formula  space group  system  theory  remark  result
Ba2MgCu3P4  P-4m2  -  DFT (r2SCAN)  -  DOS near EF (about ±0.4 eV) 0.204 states/eV per atom
Ni2CuAl3  Cmmm  -  SOGGA  -  DOS near EF (about ±0.4 eV) 0.289 states/eV per atom
Ta3Ag  P4/mmm  -  DFT (PBEsol)  -  DOS near EF (about ±0.4 eV) 0.864 states/eV per atom
LaCo  P6_3/mmc  -  AM05  doubtful: the run may have ended in a false, metastable or unconverged electronic or spin state  DOS near EF (about ±0.4 eV) 1.086 states/eV per atom; maximum atom-resolved spin moment 0.000 Bohr magnetons
CePtSi  I4_1md  -  DFT (r2SCAN)  -  DOS near EF (about ±0.4 eV) 2.447 states/eV per atom
SnSb  Pmna  4 + 4 superlattice  DFT (r2SCAN)  -  DOS near EF (about ±0.4 eV) 0.462 states/eV per atom
AgCuAuBr4  I-4  -  GFN1-xTB (tight binding)  doubtful: it relaxed to a cell whose proportions differ from the given one's by over 8%  DOS near EF (about ±0.4 eV) 1.817 states/eV per atom
V2Rh  C2/m  -  DFT (r2SCAN)  -  DOS near EF (about ±0.4 eV) 0.973 states/eV per atom
SrCuP  P-6m2  -  rMS-RPBEl  -  DOS near EF (about ±0.4 eV) 0.234 states/eV per atom
AuZn2  Fm-3m  -  DFT (PBEsol)  -  DOS near EF (about ±0.4 eV) 0.355 states/eV per atom
IrPtSi2  Pmc21  1 + 1 superlattice  DFT (r2SCAN)  -  DOS near EF (about ±0.4 eV) 0.147 states/eV per atom
Ti2CdAu  P4mm  1 + 1 superlattice  DFT (r2SCAN)  doubtful: the average over energy may be far from the value at the Fermi level itself, and can even change the other way  DOS near EF (about ±0.4 eV) 0.731 states/eV per atom
LaNi  P63/mmc  -  MVS  -  DOS near EF (about ±0.4 eV) 0.954 states/eV per atom
AuCuAgS2  P4/mmm  1 + 1 superlattice  MS0  -  DOS near EF (about ±0.4 eV) 0.206 states/eV per atom
Ti2Ta2C3  C2/m  -  MVS  -  DOS near EF (about ±0.4 eV) 0.349 states/eV per atom
YPt2B2C  I4/mmm  -  DFT (r2SCAN)  -  DOS near EF (about ±0.4 eV) 0.304 states/eV per atom
Zr2TaVN2  P4mm  -  LAK  -  DOS near EF (about ±0.4 eV) 0.414 states/eV per atom
Na2TiAlTe4  P-3m1  1 + 1 superlattice  DFT (r2SCAN)  -  DOS near EF (about ±0.4 eV) 0.298 states/eV per atom; spin polarisation of the electronic states near the Fermi level 91.60 %; maximum atom-resolved spin moment 0.929 Bohr magnetons
CdSnSe  Cmme  -  DFT (PBEsol)  -  DOS near EF (about ±0.4 eV) 0.226 states/eV per atom
KEuO2  R-3m  -  DFT (PBEsol)  -  DOS near EF (about ±0.4 eV) 1.071 states/eV per atom; spin polarisation of the electronic states near the Fermi level 100 %; maximum atom-resolved spin moment 6.049 Bohr magnetons
Au8CuAgIn2  Pmmm  1 + 1 superlattice  r²SCAN+SOC  -  DOS near EF (about ±0.4 eV) 0.301 states/eV per atom
Mg2SiAl2  P2/m  -  WC  -  DOS near EF (about ±0.4 eV) 0.391 states/eV per atom
NbSeS  R3m  1 + 1 superlattice  rev-vdW-DF2  -  DOS near EF (about ±0.4 eV) 0.546 states/eV per atom
CaLaCu2Si2Ge2  Cm  2 + 2 superlattice  DFT (PBEsol)  -  DOS near EF (about ±0.4 eV) 0.323 states/eV per atom
TaNbPt  Fmmm  -  hybrid DFT (HSE06)  -  DOS near EF (about ±0.4 eV) 0.597 states/eV per atom
SnPbTe2  P-6m2  4 + 4 superlattice  hybrid DFT (HSE06)  -  DOS near EF (about ±0.4 eV) 0.123 states/eV per atom
PdPtTe2  P-3m1  3 + 3 superlattice  rev-vdW-DF2  doubtful: the k-mesh, or the interpolation on it, may be too coarse  DOS near EF (about ±0.4 eV) 0.552 states/eV per atom
CV2  P-3m1  -  AM05  doubtful: the average over energy may be far from the value at the Fermi level itself, and can even change the other way  DOS near EF (about ±0.4 eV) 0.621 states/eV per atom
LaCuAuGe2  I-4m2  -  DFT (r2SCAN)  -  DOS near EF (about ±0.4 eV) 0.258 states/eV per atom
TiMnCo4Sn2  P4/mmm  1 + 1 superlattice  DFT (r2SCAN)  -  DOS near EF (about ±0.4 eV) 0.375 states/eV per atom; spin polarisation of the electronic states near the Fermi level 51.02 %; G_VRH 91.51 GPa; VRH Young's modulus 233.2 GPa; maximum atom-resolved spin moment 3.606 Bohr magnetons; ν_VRH 0.274
CdI2-type HfTe2  -  -  r²SCAN+D3(BJ)  -  DOS near EF (about ±0.4 eV) 0.203 states/eV per atom; G_VRH 20.32 GPa; VRH Young's modulus 48.44 GPa; elastic constant C11 81.03 GPa; elastic constant C12 14.75 GPa; elastic constant C13 8.56 GPa
CaF2-type NiSi2  -  -  DFT (r2SCAN)  -  DOS near EF (about ±0.4 eV) 0.269 states/eV per atom; G_VRH 59.60 GPa; VRH Young's modulus 159.4 GPa; elastic constant C11 207.0 GPa; elastic constant C12 141.2 GPa; elastic constant C44 88.63 GPa